DFT results

bare Cu(111) substrate, ordered monolayer of the carboxylic acid C9H18O2 (R-COOH → RCOO* + ½ H2, R = octyl) by optB88-vdW on rev-vdW-DF2 geometries (remark: this kind of calculation missed its lab check) => packing density with the lowest energy per molecule (out of 3.64, 4.55 and 5.21) 4.55 molecules/nm²
bare (001)-oriented monoclinic HfO$_2$ surface, ordered monolayer of the alcohol C18H38O (R-OH → RO* + H*, R = octadecyl, H* on a surface anion) by r2SCAN+rVV10 on rev-vdW-DF2 geometries (remark: this kind of calculation missed its lab check) => packing density with the lowest energy per molecule (out of 2.53 and 3.79) 2.53 molecules/nm²
hydroxyl-covered (0001) plane of α-phase Al$_2$O$_3$ with 15.3 × 10¹⁴ bridging OH groups per cm², ordered monolayer of the silanetriol C10H7F17O3Si (O-H* + R-Si(OH)3 → O-Si(OH)2R* + H2O, R = 1H,1H,2H,2H-perfluorodecyl) by BEEF-vdW on rev-vdW-DF2 geometries (remark: this kind of calculation missed its lab check; the silanes aren't cross-linked) => packing density with the lowest energy per molecule (out of 2.56 and 3.41) 2.56 molecules/nm²